First-principles data

* ordered GaP0.5As0.5 [P1], Ge substitutional on Ga (site 3 of 4), +2% biaxial strain in the (010) plane (cubic {110}), 1 in 16 substituted: PET-MAD-S 1.6 (machine-learned potential) substitutional energy 1.05 eV
* B3AlNAsP2 [Pm]: r²SCANh calculated energy band gap 0.82 eV
* Ir6MnTi5(001) slab [P2/m], film thickness 19.8 Å: DFT-r2SCAN (remark: not the ground state) magnetic moment per atom 0.33 Bohr magnetons per atom
* Ga12Zn6Au11Ag [P31m]: HSE12 electronic DOS in a window of about ±0.4 eV centered on the Fermi energy 0.298 states/eV per atom
* Cu8Ir [I4/mmm]: PET-OMAD-S (machine-learned potential) VRH shear modulus G 53.19 GPa, polycrystalline Young's modulus (Hill) 144.4 GPa, c11 275.4 GPa, c12 89.97 GPa, c13 148.2 GPa, c33 201.4 GPa
* AlSCl [C2/m], Te substitutional on S, 1 out of 12: r²SCAN+D3(BJ) a 13.78 Å, b-axis lattice constant 3.672 Å, lattice parameter c 6.518 Å, average bond length at the dopant site (3 nearest neighbors) 2.610 Å, lattice volume change on a per-atom basis 3.645 %
* tetragonal scheelite bismuth vanadium tetraoxide, Ag substitutional on vanadium, 1 out of 4: DFT-HSE06 calculated widest gap in the density of states around EF 1.470 eV, calculated occupied-unoccupied gap 0.372 eV, total spin moment ms of the cell 0.000 Bohr magnetons, largest local spin magnetic moment μ_spin 0.001 Bohr magnetons
* BiSb2GaSe6, isolated sheet: DFT-HSE06 (remark: doubtful) EA 4.63 eV
* CuMgPI [Pmm2], Te substitutional on P, 25% Te doping: DFT-PBEsol electronic DOS in a window of about ±0.4 eV centered on the Fermi energy 0.350 states/eV per atom
* Mn12Ge5 [R32]: DFT-r2SCAN electronic DOS in a window of about ±0.4 eV centered on the Fermi energy 0.675 states/eV per atom, spin polarization near the Fermi level -47.82 %, largest local spin magnetic moment μ_spin 3.800 Bohr magnetons
* NbB3 [C2/c], W substitutional on Nb, 25% W doping: DFT-r2SCAN a 5.338 Å, b-axis lattice constant 3.067 Å, lattice parameter c 16.71 Å, average bond length at the dopant site (12 nearest neighbors) 2.401 Å, lattice volume change on a per-atom basis -1.269 %
* V5Cs2O13 [I4mm], neutral O vacancy (site 3 of 4), calculated in a cell of 40 atoms: DFT-r2SCAN (remark: doubtful) largest local spin magnetic moment μ_spin 1.294 Bohr magnetons
* Zn2AgLa(110) slab [Fm-3m], film thickness 9.7 Å: r²SCAN+SOC surface formation energy 0.91 J/m²
* NiNb2As(010) slab [P21/m], film thickness 3.6 Å: DFT-PBEsol electronic DOS in a window of about ±0.2 eV centered on the Fermi energy 0.972 states/eV per atom
* ZnHgCdS3 [Pmm2], Au substitutional on Zn (site 2 of 2), 1 out of 4: DFT-r2SCAN substitutional energy 2.78 eV
* GeSi8C3 [Pmm2], neutral Si vacancy (site 2 of 5), 48-atom cell: DFT-r2SCAN electronic DOS in a window of about ±0.4 eV centered on the Fermi energy 0.159 states/eV per atom
* NiPdFeMn [P3m1], Pt substitutional on Ni, 25% Pt doping: PBEsol+DMFT maximum dynamically screened moment of a d shell in the paramagnetic state 1.126 Bohr magnetons, largest instantaneous d-shell magnetic moment 2.442 Bohr magnetons
* AuAg7 [Fm-3m], Mg substituting for Ag (next to 12 Ag), 1 in 28: DFT-PBEsol substitutional energy -0.68 eV
* sodium hexafluorostannate(IV) [P42/mnm], neutral F self-interstitial, 36-atom simulation cell, with respect to the elemental phases: SevenNet-0 (machine-learned potential) defect formation energy 0.48 eV
* cerium disilicide [I41/amd], Al substitutional on Si, 1 out of 20: DFT-HSE06 electronic DOS in a window of about ±0.4 eV centered on the Fermi energy 0.992 states/eV per atom
* LaCuO3 [R-3c]: SG4 electronic DOS in a window of about ±0.4 eV centered on the Fermi energy 0.271 states/eV per atom
* PtZrGe [P63mc]: SCAN+rVV10 electronic DOS in a window of about ±0.4 eV centered on the Fermi energy 0.246 states/eV per atom
* Au3Nb2(110) slab [I4/mmm], film thickness 6.1 Å: SevenNet-0 (machine-learned potential) surface formation energy 1.25 J/m²
* Cd8Zn2SeS7Te2 [C2]: GLLB-SC harmonic mean of the directional hole effective masses 0.571 m_0